gas-phase reaction GaMe → Ga + Me / a collision-limit estimate on ωB97M-V//PBE0-D3(BJ) (remark: not checked against measurements) / upper bound on log10(k∞/s⁻¹) at 200 °C -13.0 / upper bound on log10(k∞/s⁻¹) at 300 °C -7.9 / upper bound on log10(k∞/s⁻¹) at 400 °C -4.4